Calculated properties

At the rev-vdW-DF2 level, the reaction of adsorbed Rh(CH2CHCH2)3 with adsorbed O to give adsorbed Rh(CH2CHCH2)2(CH2CHCH) and adsorbed OH on Rh(211) pre-covered with 7.9 O atoms per nm² (A = 1.78 nm²) (remark: the barrier may be far too high, as the path may not begin at the reactant's lowest pose; the layer rearranges into a higher form than its reference, and a lower one may exist) shows a transition-state C–H bond length for the bond being broken of 1.21 Å, a H···O distance in the TS geometry (bond making) of 1.44 Å, a TS imaginary mode frequency with a frozen slab (absolute value) of 623 1/cm, a transition-state net Bader charge of the adsorbate of -0.28 e and a ZPE correction to the forward barrier of -0.11 eV. According to HISS, a N-on-O substitution next to a Sn-on-In substitution (NO–SnIn) in monoclinic InGaZnO4 [P2/m] (cation-ordered, In site with 6 O neighbours (mean 2.19 Å) and O site with 3 In + 1 Zn neighbours (mean 2.12 Å), moment 2 μB in charge state +2 and 1 μB in charge state +1, metastable configuration at charge +1) (remark: one charge is never the lowest (negative U); the pair isn't bound at some charges; such values missed their lab check) has a spectral width of the emission at T = 0 K (e⁻ capture, initial q = +2) of 0.49 eV. According to r2SCAN+rVV10 on rescaled r2SCAN geometries, P trapped at a vacancy of N in MoN [Pnma] (P next to 6 Mo and 6 N) (remark: not checked against measurements; the small cell strains the interstitial, raising its energy) has a vacancy trapping energy of interstitial phosphorus neglecting zero-point energy (positive when trapping is favorable) of 4.50 eV and an energy released when the vacancy captures an interstitial P atom (positive if exothermic, with r²SCAN zero-point correction) of 4.50 eV. According to DD-PBE0 on HSE06 geometries, a Pb-on-Mg substitution (PbMg) in periclase (MgO) (charge +1, spin 1/2, about Oh symmetry, nucleus: Mg with 6 O at 2.03 to 2.11 Å, 4.27 Å from the atom with the most spin, mean of 6 alike) (remark: the isotropic part lacks core polarization) has an A_iso(²⁵Mg) of -3.56 MHz and an anisotropic ²⁵Mg hyperfine coupling constant b (A∥ = a + 2b) of -0.39 MHz. According to DD-PBE0 on HSE06 geometries, a Pt-on-Al substitution (PtAl) in wurtzite AlN [P6_3mc] (charge -2, spin 1/2, about C1 symmetry, nucleus: Al with 4 N at 1.80 to 1.91 Å, 3.0 Å from the atom with the most spin) has a ²⁷Al quadrupolar coupling constant of -6.82 MHz and a spin-up minus spin-down electron count in the atom's Voronoi cell of 0.011 electrons. According to LAK on r2SCAN geometries, a Ga atom (neighbours O at 1.83, 1.84 and 1.90 Å; nearest metal Zn at 2.91 Å; 1.83 Å from the defect) with the most spin in its sphere at an O vacancy (charge +1; the missing O was bonded to 1 In and 2 Ga; nearest metals Ga at 1.8 Å, In at 2.0 Å, Ga at 2.2 Å, Zn at 3.0 Å and In at 3.2 Å) in a-InGaZnO (In:Ga:Zn = 2:3:1) (remark: not checked against measurements; a learned potential made the glass; the isotropic part lacks core polarization; this form is never the stable one in HSE06) has a ⁶⁹Ga isotropic HFC constant of 1313 MHz, a principal value of A(⁶⁹Ga) with the smallest magnitude of 1241 MHz, an intermediate-magnitude principal component of the gallium-69 hyperfine interaction of 1246 MHz and a gallium-69 principal hyperfine parameter A of largest magnitude of 1452 MHz. At the r2SCAN level, tetragonal (P42/nmc) ZrO2 doped with 12.5 at.% Ti (cation basis) (epitaxial constraint: polar phase (111), biaxial strain 0%, orientation of lowest energy for this phase, 1 SQS, Zr28Ti4O64) (remark: the same calculation in r2SCAN+rVV10 missed its lab check) shows a relative energy with respect to the ferroelectric Pca2_1 film of 7.1 meV per formula unit. At the rev-vdW-DF2 level, the band of the Hf-N stretch of N bonded to two C and Hf (mixed with the skeletal bend at N bonded to two C and Hf; the lower in wavenumber of 2 such; one mode per cell) at the reacting site before the step O-Hf(C5H5)(NMe2)2* → O-HfH(C5H5)(NMe2)* + MeN=CH2 (earlier: HfCp(NMe2)3 binds at O-H and loses NMe2 as HNMe2) on hydroxylated α-cristobalite SiO2(101) (single silanols, 4.9 OH/nm²) (simulation cell of 1.6 nm²) shows an average bond length for the stretching mode of 2.122 Å. At the r2SCAN ΔSCF on r2SCAN+rVV10 geometries level, a surface Hf atom (bonded to 4 F and 4 O; 2.2 Å below the adsorbate-free surface's top heavy atom) beside reacted AlHMe2 (split into CH3Al (on F) and CH4 (with no bond to the surface)) on fluorinated (-111) facet of m-HfO2 (θ_F = 18.3 nm⁻²) (θ = 0.76 nm⁻²) (remark: its lab check passed, but had no case like this; the surface is metastable, as it has a lower form; other products may be lower; less sure for a transition metal in a compound) shows an initial-state part of BE(Hf 4f7/2) − BE(substrate Hf 4f7/2) of 0.81 eV. According to r2SCAN+rVV10, a Si dangling bond (backed by three Si) near the interface of HfO2 on Si(001) (0.6 Å into the Si from interface 1, the upper (001) face of Si against HfO2, total charge 0, reaction: Si• + HCl → Si-Cl + H) (remark: one path at one site in one model; the bonds that change differ from those named; the released atom ends up bonded, not free; more than one step, with one saddle converged; not checked against measurements) has a transition-state energy relative to the isolated neutral dangling bond and gas-phase HCl of 0.78 eV. At the RPBE on r2SCAN+rVV10 geometries level, a ferroelectric Pca2_1 Hf0.5Zr0.5O2(001) film sandwiched between W(110) electrodes under short-circuit conditions (8 cation planes thick, ordered alloy, bcc W strained to fit the film, abrupt single-domain model, polarization counted from cubic fluorite, with Nb in place of all the outermost cations and 1/2 O added for each outermost cation at its top interface) (remark: not checked against measurements; such voltages were far off in lab checks, mostly with the wrong sign) shows a built-in bias from the top-minus-bottom electron barrier difference at zero electric displacement of -0.07 V. At the B2GP-PLYP-D3(BJ)//ωB97X-D3(BJ) level, the gas-phase dissociative electron attachment e⁻ + Cr(CO)4(CNMe) → Cr(CO)3(CNMe)⁻ + CO (CNMe: methyl isocyanide) (remark: not checked against measurements; spin-contaminated) shows a 0 K thermochemical limit for the reaction of 0.66 eV.